We ran r²SCAN+rVV10 on a sheet of CdBr2 [R-3m] (2 layers) and found that its cleavage energy is 0.21 J/m2.

We ran r²SCAN+D3(BJ)-ATM on a two-dimensional crystal of HfSn₂S₃Se₃ [R3, rhombohedral] (2 monolayers) and found that its cleavage energy is 0.24 J/m2.